Computed values

When KIO3 (P1) is measured, the optical gap is 4.02 eV (single crystal, 298 K, optical absorption edge). According to HSE06, rhombohedral KIO3 has a computed lowest direct bandgap of 3.63 eV, a computed Eg (with SOC) of 3.39 eV and a computed lowest direct bandgap including spin-orbit interaction of 3.39 eV. According to HSE06, perovskite RbPdF3 has a computed lowest direct bandgap of 4.03 eV. At the HSE06 level, WNBr3 (P-1) shows a computed lowest direct bandgap of 2.21 eV, a computed Eg (with SOC) of 2.10 eV and a computed lowest direct bandgap including spin-orbit interaction of 2.18 eV. According to HSE06, Rb2TiSe3 (P-1, No. 2) has a computed lowest direct bandgap of 2.13 eV and a computed Eg (with SOC) of 2.10 eV. At the HSE06 level, Fr2NaNiF6 (I4/mmm, No. 139) shows a computed lowest direct bandgap of 3.20 eV and a computed Eg (with SOC) of 3.02 eV. According to HSE06, Be3Mn4Si3O12Te (P-43n, No. 218) has a computed lowest direct bandgap of 4.43 eV and a computed Eg (with SOC) of 4.32 eV. According to HSE06, Cd3(BO3)2 (P-1, No. 2) has a computed lowest direct bandgap of 3.59 eV and a computed Eg (with SOC) of 3.35 eV. According to HSE06, Li2Be2O3 (C2/c, No. 15) has a computed lowest direct bandgap of 8.47 eV and a computed Eg (with SOC) of 8.47 eV. According to r2SCAN+U, Ag2CuF4 (I4/mmm, No. 139) has a computed lowest direct bandgap of 1.40 eV. According to r2SCAN+rVV10, Rb2LiTlBr5 (Cmc2_1, No. 36) has a computed lowest direct bandgap of 0.22 eV and a computed Eg (with SOC) of 0.07 eV. According to HSE06, CsKAu2Se2 (Amm2, No. 38) has a computed lowest direct bandgap of 2.91 eV, a computed Eg (with SOC) of 2.44 eV and a computed lowest direct bandgap including spin-orbit interaction of 2.81 eV. At the HSE06 level, Rb2Cd2BiAs (P4mm, No. 99) shows a computed lowest direct bandgap of 0.44 eV and a computed Eg (with SOC) of 0.00 eV.